Calculations on Pt3Ag2 [I4/mmm] with r2SCAN yield a width of the hyperbolic region of 0.00 eV and an average interband ε₂ between 800 and 2500 nm of 42.

With r2SCAN, we obtain for tetragonal YAgIn<sub>2</sub> [#139] a width of the hyperbolic region of 0.00 eV and an average interband ε₂ between 800 and 2500 nm of 47.

With r2SCAN, we obtain for tetragonal Y<sub>2</sub>PdZn<sub>7</sub> [#115] a width of the hyperbolic region of 0.00 eV and an average interband ε₂ between 800 and 2500 nm of 40.

Calculations on orthorhombic LaNi<sub>3</sub>Ir<sub>2</sub> [#65] with r2SCAN yield a width of the hyperbolic region of 0.00 eV and an average interband ε₂ between 800 and 2500 nm of 58.

Calculations on HfNb [P4/nmm] with r2SCAN yield a width of the hyperbolic region of 0.00 eV and an average interband ε₂ between 800 and 2500 nm of 41.

With r2SCAN, we obtain for trigonal LaPdPt<sub>2</sub>Al<sub>2</sub> [#164] a width of the hyperbolic region of 0.00 eV and an average interband ε₂ between 800 and 2500 nm of 36.

With r2SCAN, we obtain for rhombohedral Ni<sub>2</sub>PtGe<sub>4</sub> [#166] a width of the hyperbolic region of 0.00 eV and an average interband ε₂ between 800 and 2500 nm of 31.

Calculations on rhombohedral Sr<sub>3</sub>LaRh<sub>8</sub> [#160] with r2SCAN yield a width of the hyperbolic region of 0.00 eV and an average interband ε₂ between 800 and 2500 nm of 49.

Calculations on hexagonal Ta<sub>4</sub>AlC<sub>2</sub>S [#187] with r2SCAN yield a width of the hyperbolic region of 0.11 eV and an average interband ε₂ between 800 and 2500 nm of 46.

With r2SCAN, we obtain for orthorhombic Y<sub>2</sub>Pd<sub>4</sub>Ga<sub>5</sub> [#69] a width of the hyperbolic region of 0.00 eV and an average interband ε₂ between 800 and 2500 nm of 40.

Calculations on hexagonal Ta<sub>3</sub>C<sub>2</sub>P [#194] with r2SCAN yield a width of the hyperbolic region of 0.00 eV and an average interband ε₂ between 800 and 2500 nm of 53.

Calculations on tetragonal La<sub>3</sub>CuN [#127] with r²SCAN+rVV10 yield a width of the hyperbolic region of 0.00 eV and an average interband ε₂ between 800 and 2500 nm of 36.